Computed values

Ni3TiSn2(PO4)6 (R3) by HSE06 => theoretical VBM–CBM gap 3.54 eV
potassium manganese vanadium oxide (K<sub>2</sub>MnV<sub>4</sub>O<sub>12</sub>) (P2<sub>1</sub>/c, monoclinic) by r²SCAN+U => 3p-projected electron count per K site in the occupied bands 6.0, occupied K 3p band center relative to the valence band maximum -12.45 eV, 3d-projected electron count per Mn site in the occupied bands 5.1, occupied Mn 3d band center relative to the valence band maximum -2.24 eV, 3d-projected electron count per V site in the occupied bands 2.9, occupied V 3d band center relative to the valence band maximum -4.56 eV